Calculated properties

BaPtF in R-3m, at 600 K by r2SCAN → median group speed of heat-carrying modes in the direction of best heat conduction 1.4 km/s, median heat-carrier lifetime in the most thermally conductive direction 9.7 ps
Sn5SeS4 in C2/m, no. 12, mobile electrons by HSE06 with spin–orbit coupling → Seebeck coefficient at 600 K and a carrier concentration of 1e+18 cm⁻³ -36 μV/K, Seebeck coefficient at 600 K and a carrier concentration of 1e+19 cm⁻³ -110 μV/K, Seebeck coefficient at 600 K and a carrier concentration of 1e+20 cm⁻³ -140 μV/K, Seebeck coefficient at 600 K and a carrier concentration of 1e+21 cm⁻³ -48 μV/K